Ag₈F₄₈Mn₇Th (P1̄) | r2SCAN+U | calculated band gap: 0.70 eV
AlLi₇Nb₂O₁₀ (P2/c) | r2SCAN | calculated band gap: 3.32 eV
In₂LuSe₆Tl₃ (C2/m) | HSE06 | calculated band gap: 0.55 eV
Ce₂N₁₀NaTh₂Y₅ (P3m1) | HSE06 | calculated band gap: 0.00 eV
Ba3Sc2Cu6Pb2O5 (Pmm2) | r2SCAN | calculated band gap: 0.00 eV
zircon-type gadolinium orthoarsenate | HSE06 | calculated band gap: 6.06 eV
Nb2WO8 (P21/m) | r2SCAN+rVV10 | calculated band gap: 2.40 eV
KNbSe₂ (R3m) | HSE06 | calculated band gap: 1.21 eV
AsGa₃Te₃ (R3m) | HSE06 | calculated band gap: 1.45 eV
AgHf₁₃O₄₂Zn₁₄ (P1) | HSE06 | calculated band gap: 1.83 eV
Bi2GeO5 (Cmc21) | HSE06 | calculated band gap: 3.76 eV; vs observed: Bi2GeO5 (orthorhombic, Cmc21): optical gap = 3.35 eV (powder, nanostructure, from absorption edge near 370 nm, nanosheet microflowers, UV-vis diffuse reflectance)
Ba₉Hg₂Te₉ (I4/mmm) | HSE06 | calculated band gap: 1.63 eV